r2SCAN+rVV10 run on α-cristobalite SiO2(101) with 4.9 single silanols per nm², N atom (in C12H16HfN; bonded to 2 H and Hf; accepting 2 H bonds from O) of the adsorbed product of the step O-Hf(MeCp)2(OMe)* + NH3 → O-Hf(MeCp)2(NH2)* + MeOH (earlier: Hf(MeCp)2Me(OMe) binds at O-H and loses Me as CH4), coverage 0.61 per nm² (remark: the product may have lower forms) finished: d(N–H) = 1.01 angstrom, d(N–Hf) = 2.11 angstrom, d_min(H···A) for H-bonds accepted from O = 1.95 angstrom, height above the topmost non-hydrogen atom of the adsorbate-free surface = 1.8 angstrom
r2SCAN+rVV10 run on amorphous Si3N4 with areal densities of 4.3 × 10¹⁴ NH2/cm² and 4.3 × 10¹⁴ NH/cm², surface N atom (bonded to 2 H and Si, and to Al of the adsorbate; 0.9 Å below the adsorbate-free surface's top heavy atom) beside intact adsorbed AlMe2(OiPr), coverage 0.86 per nm² (remark: one small patch, and a learned potential made the glass; the surface is metastable, as it has a lower form) finished: d(N–H) = 1.02 angstrom, d(N–Si) = 1.82 angstrom, N(surface)-Al(adsorbate) bond distance = 2.02 angstrom
r2SCAN+rVV10 run on hydroxylated monoclinic HfO2(-111) surface (2.3 terminal OH/nm², 2.3 bridging OH/nm²), N atom (bonded to H and 2 C, and to Hf of the surface; donating an H bond to O) of intact adsorbed HNMe2, coverage 0.76 per nm² finished: d(N–H) = 1.03 angstrom, d(N–C) = 1.47 angstrom, d(N–Hf_surf) = 2.43 angstrom, H-to-acceptor separation in the H bond donated to oxygen = 1.88 angstrom, height above the topmost non-hydrogen atom of the adsorbate-free surface = 0.6 angstrom
r2SCAN+rVV10 run on bare, unpassivated (10-10) AlN, surface N atom (bonded to H and 3 Al; level with the adsorbate-free surface's top heavy atom) beside reacted EtSH (split into C2H5S (on Al) and H (on N)), coverage 1.08 per nm² (remark: other products may be lower) finished: d(N–H) = 1.02 angstrom, smallest bond length d(N–Al) = 1.89 angstrom, max. N-Al bond distance = 1.91 angstrom
r2SCAN+rVV10 run on bare GaN(10-10), surface N atom (bonded to H and 3 Ga; level with the adsorbate-free surface's top heavy atom) beside reacted EtSH (split into C2H5S (on Ga) and H (on N)), coverage 1.01 per nm² (remark: other products may be lower) finished: d(N–H) = 1.02 angstrom, smallest bond length d(N–Ga) = 1.93 angstrom, max. N-Ga bond distance = 1.97 angstrom
r2SCAN+rVV10 run on adsorbate-free Mo(110), N atom (bonded to H and 2 C, and to Mo of the surface) of intact adsorbed pyrrole, coverage 0.89 per nm² finished: d(N–H) = 1.02 angstrom, d(N–C) = 1.47 angstrom, d(N–Mo_surf) = 2.20 angstrom, height above the topmost non-hydrogen atom of the adsorbate-free surface = 2.2 angstrom